Q: What does r2SCAN give for MgCu3 (space group R-3m, no. 166)?
A: The energy relative to competing phases is 32 meV atom⁻¹ and the electronic density of states at the Fermi level N(EF) is 0.32 per eV per atom.

Q: What does the study of doping limits (r2SCAN+rVV10, against HSE06's band edges) give for LaPr2BiO4I4 (space group P4mm, no. 99)?
A: The n-type pinning energy below the CBM is 0.95 eV.

Task: estimate the r2SCAN+rVV10 result for Zr8TiNbZn2Sb4 (space group P42/mcm).
Answer: shear modulus of elasticity 65 GPa and E 167 GPa

Q: What does r2SCAN give for the (110) Ba12In3O4 surface (space group Im-3, no. 204) (remark: on the first side of (110), next to Ba)?
A: The H2 dissociation TS energy (r2SCAN) is -0.06 eV.

Q: What does r2SCAN+rVV10 give for a (001) slab of UO2(SeO4) (uranyl selenate) (space group P21/c, no. 14)?
A: The VBM depth below vacuum (semi-local functional) is 8.80 eV and the EA (semi-local DFT) is 6.19 eV.

Task: estimate the r2SCAN result for the (001) LuScTi4Ni8Pd10 surface (space group P4mm, no. 99) (no spin).
Answer: γ_surf 1.79 J/m2

Task: estimate the r2SCAN+rVV10 result for ordered KTa0.5Nb0.5O2 (space group Pmma, no. 51).
Answer: total magnetic moment per atom 0.00 μB per atom

Task: estimate the r2SCAN result for Fe2Sb (space group P-3m1, no. 164).
Answer: V/N 15.8 A^3/atom

Task: estimate the r2SCAN result for ordered Mg0.5Zn0.5O (space group P3m1, no. 156).
Answer: V/N 11.8 A^3/atom

Task: estimate the r2SCAN result for Nb4Os4SnSb3 (space group P-43m, no. 215).
Answer: total magnetic moment per atom 0.00 μB per atom

Task: estimate the r2SCAN result for Li2MgNb4O8 (space group P2/m, no. 10).
Answer: ρ 5.80 g/cc, energy relative to competing phases 5 meV atom⁻¹ and E_coh per atom 6.22 eV per atom

Task: estimate the r2SCAN result for the (110) Hf2ZrO surface (space group Cc, no. 9).
Answer: γ_surf 2.09 J/m2

Task: estimate the PBEsol result for the (011) Mg2Ta2Mo3N8 surface (space group Cmc21, no. 36) (remark: may be polar).
Answer: γ_surf 2.52 J/m2

Q: What does GW (G₀W₀@r2SCAN) give for LiCuSc2Se4 (space group Pm, no. 6) (start: r²SCAN)?
A: The calculated electronic band gap is 1.85 eV.

Task: estimate the r2SCAN+rVV10 result for the (100) BAsSe3 surface (space group P21/c, no. 14).
Answer: ionization potential 5.97 eV

Q: What does r2SCAN give for the (100) monoclinic lanthanum tantalate surface?
A: The ionization potential is 6.26 eV.

Q: What does r2SCAN give for NaAg3Hg2Ge2S8 (space group P-4, no. 81)?
A: The V/N is 23.6 A^3/atom.

Q: What does r2SCAN give for BaCuInS3 (space group Cmcm)?
A: The bulk modulus B0 is 58 GPa.

Q: What does r2SCAN+rVV10 give for the (110) Cs4Li4CrMo3O16 surface (space group P-43m, no. 215) (no spin)?
A: The γ_surf is 0.39 J/m2.

Task: estimate the HSE06 result for Zn2PCl (space group P212121, no. 19).
Answer: V/N 24.1 A^3/atom

Q: What does G₀W₀@r2SCAN, with the vacuum from r2SCAN give for a (110) slab of Bi2O3 (bismuth(III) oxide) (space group Cmcm, no. 63)?
A: The IP (G0W0) is 6.40 eV and the electron affinity χ at the G_0W_0 level is 2.84 eV.

Task: estimate the r2SCAN, harmonic result for CaNi5 (space group P6/mmm, no. 191).
Answer: r2SCAN wavenumber of the lowest Γ-point optical phonon (negative when imaginary) 124 cm^-1, max. phonon frequency at q = 0 (r2SCAN, without NAC) 295 cm^-1, lowest r2SCAN vibrational frequency among modes that double the unit cell (negative for an imaginary mode) 17 cm^-1, frequency of the most unstable phonon mode from r2SCAN (negative, or 0 if all modes are stable) 0 cm^-1, highest r2SCAN phonon frequency 326 cm^-1 and average phonon frequency (r2SCAN) 184 cm^-1

Q: What does r2SCAN+U give for Ni9O14 (space group P-1, no. 2)?
A: The E_f is -0.91 eV per atom.

Task: estimate the r2SCAN+U result for Ag11V12O36 (space group C2, no. 5).
Answer: ρ 4.59 g/cc, energy relative to competing phases 20 meV atom⁻¹ and electronic density of states at the Fermi level N(EF) 0.23 per eV per atom

Q: What does r2SCAN give for TlPbIn9Hf3(BO3)14 (space group R3, no. 146)?
A: The V/N is 11.3 A^3/atom.

Task: estimate the r2SCAN+rVV10 result for the (2-1-13) Ag2SiTeO6 surface (space group R3, no. 146).
Answer: γ_surf 1.03 J/m2

Task: estimate the r2SCAN result for Ta5VS4 (space group Aem2).
Answer: calculated smallest direct gap 0.15 eV

Q: What does r2SCAN give for the (100) Sr3La8Al16Th5O48 surface (space group I-42m, no. 121)?
A: The γ_surf is 1.39 J/m2.

Task: estimate the r2SCAN result for Ac6AsS5 (space group P4/mmm, no. 123).
Answer: shear modulus of elasticity 38 GPa and E 98 GPa

Q: What does r2SCAN+rVV10 give for Mg2CdO3 (space group P-3m1, no. 164)?
A: The calculated smallest direct gap is 2.89 eV.

Task: estimate the r2SCAN result for Ga9Ge2SiBiAs5 (space group C2).
Answer: V/N 23.6 A^3/atom

Task: estimate the r2SCAN result for the (01-12) surface of CsNO2 (space group P3121).
Answer: γ_surf 0.09 J/m2